With HSE06 hybrid DFT, we obtain for Hg on Ge's site in diamond-cubic Ge [Fd-3m] (at the measured lattice, charge -1, spin 1/2, about Cs symmetry, nucleus: Ge with 4 Ge at 2.44 to 2.46 Å, 6.23 Å from the atom with the most spin, mean of 2 alike) (remark: probably depends on the cell's size; sensitive to the k-mesh; the isotropic part lacks core polarization) a principal ⁷³Ge hyperfine value (smallest in size) of -2.86 MHz, a principal ⁷³Ge hyperfine value (middle in size) of -3.08 MHz and a principal ⁷³Ge hyperfine value (largest in size) of -8.84 MHz.